S substituting for Si at the coincidence interface of C54 TiSi2(001) with Ta-terminated WC-type TaN(0001), 1.38 nm² per solute atom, 7:19 coincidence of surface unit cells, 4.2° in-plane rotation, strain in TaN of -1.2% and -1.8%, a-axis shortest and c-axis longest | r2SCAN meta-GGA (remark: not checked against measurements; an idealized interface, with no sites tried inside the TaN; the host has moments that may be an artifact; the conductor would break within itself first) | free-surface segregation energy E_seg^FS (solute on the TaN fracture surface, referenced to a substitutional site in bulk TiSi₂, negative if bound) -3.24 eV
amorphous InGaZnO4, O atom (bonded to 1 Ga and 2 Zn; 3.05 Å from the defect) at interstitial H (charge +1; as a hydroxyl; nearest metals Zn at 2.3 Å, Zn at 2.6 Å, Zn at 2.6 Å, Zn at 2.7 Å and Ga at 2.8 Å) | HSE06 on r2SCAN geometries (remark: such values missed their lab check; a learned potential made the glass) | ¹⁷O C_Q 5.05 MHz
otherwise clean 2×1 surface of fully strained Si₀.₅Ge₀.₅(001) on Si, in-plane strain −2.0%, reaction BH* → B* + H* (decomposition of an adsorbed fragment; the group's H moves to a surface Ge atom that is bonded to its site) bridging neighbouring atoms of two dimers in one row (Si and Si), lateral cell area of 2.36 nm² | RPBE//r2SCAN+rVV10 (remark: not checked against measurements; one random arrangement of the alloy; the reference surface relaxed to a lower form; the surface rearranged as it relaxed) | reaction energy ΔE 0.69 eV
amorphous Al₂O₃ with 7.2×10¹⁴ OH/cm², reaction [C5H7O2]* + MoCl5 → Cl* + [C5H7O2]MoCl4* at a full inhibitor layer of acetylacetone (enol) (bound by Hacac + OH* → C5H7O2* + H2O; 3.6 per nm²), less one molecule per cell,, slab cell with a surface area of 1.11 nm² | HSE06-D3(BJ)//r2SCAN+rVV10 (remark: not checked against measurements; an unconfirmed saddle; its electronic state is in doubt; one patch of a glass that a learned potential made; the slab has a lower form) | ΔE‡ relative to the separated reactants 1.17 eV | activation barrier from the adsorbed state 1.92 eV